AuIn2Sr (Cmcm)
functional: r2SCAN
mean Bader basin volume (Sr): 19.8 Å³
mean Bader basin volume (Au): 29.0 Å³
mean Bader basin volume (In): 26.6 Å³

CRu3Sc (Pm-3m)
functional: r2SCAN
mean Bader basin volume (Sc): 9.8 Å³
mean Bader basin volume (Ru): 16.5 Å³
mean Bader basin volume (C): 7.5 Å³

BiCa2O6Y (R3)
functional: r2SCAN
mean Bader basin volume (Ca): 12.3 Å³
mean Bader basin volume (Y): 12.5 Å³
mean Bader basin volume (Bi): 12.8 Å³
mean Bader basin volume (O): 15.4 Å³

La2RhSi (Amm2)
functional: r2SCAN
mean Bader basin volume (La): 24.2 Å³
mean Bader basin volume (Rh): 26.6 Å³
mean Bader basin volume (Si): 25.3 Å³

CuNi3Sc4 (P4/mmm)
functional: r2SCAN
mean Bader basin volume (Sc): 11.0 Å³
mean Bader basin volume (Ni): 20.7 Å³
mean Bader basin volume (Cu): 21.3 Å³

AgRbSe (P6_3/mmc)
functional: r2SCAN+rVV10
mean Bader basin volume (Rb): 26.9 Å³
mean Bader basin volume (Ag): 25.5 Å³
mean Bader basin volume (Se): 34.1 Å³

Ir2OY6 (P2_1/c)
functional: r2SCAN
mean Bader basin volume (Y): 19.5 Å³
mean Bader basin volume (Ir): 40.7 Å³
mean Bader basin volume (O): 14.1 Å³

Ge4Pt3Rh (Pm)
functional: r2SCAN
mean Bader basin volume (Rh): 16.4 Å³
mean Bader basin volume (Pt): 19.1 Å³
mean Bader basin volume (Ge): 13.6 Å³